DFT results

* Co3CuN(1 1 1) surface (space group Pm-3m): r2SCAN meta-GGA work function Φ 5.29 eV
* PdPt3(1 1 2) surface (space group I4/mmm): r2SCAN meta-GGA work function Φ 5.57 eV
* MgCoGa2(1 7 0) surface (space group Cmcm), NM calculation: r2SCAN meta-GGA work function Φ 3.68 eV
* ScReAl(0 1 1) surface (space group Imma): r2SCAN meta-GGA work function Φ 3.55 eV
* half-Heusler MgAuSn (space group F-43m), (110) surface: r²SCAN+rVV10 work function Φ 4.42 eV
* AgPd3S4(1 0 0) surface (space group Pm-3n): r2SCAN meta-GGA work function Φ 5.63 eV
* Hf5Hg3(0 0 1) surface (space group P4/mmm): r2SCAN meta-GGA work function Φ 3.99 eV
* NaIrO3(0 1 0) surface (space group Cmcm): r2SCAN meta-GGA work function Φ 2.28 eV
* cubic Laves phase ZrNi2(3 3 1) surface, NM calculation: r2SCAN meta-GGA work function Φ 3.87 eV
* PdBi(11-20) surface (space group P6_3/mmc): r2SCAN meta-GGA work function Φ 4.38 eV
* Ti3B2(1 1 1) surface (space group P4/mbm): DFT (PBEsol) work function Φ 3.69 eV
* Sc12Ni5Al (space group Immm), (111) surface, no spin: r2SCAN meta-GGA work function Φ 3.58 eV
* Ni2Pd(1 1 8) surface (space group I4_1/amd): r2SCAN meta-GGA work function Φ 4.65 eV
* AlHf4N3(10-10) surface (space group P6_3/mmc): r2SCAN meta-GGA work function Φ 3.09 eV
* HfRhCu2(1 1 2) surface (space group I4/mmm): r2SCAN meta-GGA work function Φ 4.55 eV
* La2Pt3Si (space group Pmm2), (110) surface: r2SCAN meta-GGA work function Φ 3.12 eV
* HoZr3Ir2 (space group Fd-3m), (110) surface: r2SCAN meta-GGA work function Φ 3.61 eV
* monoclinic Co4Al13(0 1 0) surface (space group C2/m), NM calculation: r2SCAN meta-GGA work function Φ 4.33 eV
* Sc3HgS (space group Pnma), (201) surface: r²SCAN+rVV10 work function Φ 3.31 eV
* half-Heusler MgCuSb(1 0 0) surface: r2SCAN meta-GGA work function Φ 4.00 eV
* MoNiP(1 1 1) surface (space group Pnma), NM calculation: r2SCAN meta-GGA work function Φ 4.42 eV
* Mn4FeGe(1 1 1) surface (space group Cmmm): r2SCAN meta-GGA work function Φ 3.75 eV
* Ba3CeRu2O9(10-11) surface (space group P6_3/mmc): r2SCAN meta-GGA work function Φ 2.44 eV
* Ti3IrO(0 1 0) surface (space group Cmcm): r2SCAN meta-GGA work function Φ 3.59 eV